First-principles data

We ran r2SCAN on orthorhombic barium gold germanide (Ba₂Au₃Ge₅) (No. 72) and found that its energy relative to the most stable decomposition products is 12 meV atom⁻¹ and its electronic density of states at the Fermi level N(EF) is 0.32 per eV per atom.

When trigonal gallium aluminum oxide (Ga₂Al₄O₉) (No. 165) is calculated with r2SCAN, the energy relative to the most stable decomposition products is 13 meV atom⁻¹ and the cohesive energy per atom is 5.92 eV atom⁻¹.

When monoclinic cesium niobium oxide (CsNbO₃) (No. 12) is calculated with r2SCAN, the energy relative to the most stable decomposition products is 86 meV atom⁻¹.

When Pb2AlTaO6 (Fm-3m) is calculated with r2SCAN, the energy relative to the most stable decomposition products is 45 meV atom⁻¹.